normal-density amorphous SiO$_2$ generated by bond switching, one Kr atom, at the top of the barrier for crossing a ring of 7 Si and 7 O at one periodic cell's bottleneck, centred 2.27 Å from the nearest atom of the undisturbed structure, closest gas–glass contact Kr–O 2.65 Å
functional: r2SCAN+rVV10
remark: the glass is a bond-switching model
highest harmonic eigenfrequency of the guest with the glass immobilised: 170 cm-1
2nd highest harmonic normal-mode frequency of the gas species with the glass network fixed: 150 cm-1

low-k organosilicate glass (SiCOH) with a 2:3 CH3:Si ratio (Si$_{27}$C$_{18}$O$_{45}$H$_{54}$ supercell), one Cl2 molecule, static geometry at the minimum-energy site of one simulation cell, centre 2.87 Å from the closest atom of the guest-free glass, closest contact Cl···O = 2.72 Å
functional: r2SCAN+rVV10
remark: the glass is a bond-switching model; for the intact gas, which may also react with the glass
highest harmonic eigenfrequency of the guest with the glass immobilised: 520 cm-1
2nd highest harmonic normal-mode frequency of the gas species with the glass network fixed: 100 cm-1
3rd highest guest harmonic frequency in the frozen-host approximation: 90 cm-1
4th highest harmonic eigenfrequency of the guest with the glass immobilised: 60 cm-1
5th highest harmonic eigenfrequency of the guest with the glass immobilised: 40 cm-1
6th highest harmonic eigenfrequency of the guest with the glass immobilised: 30 cm-1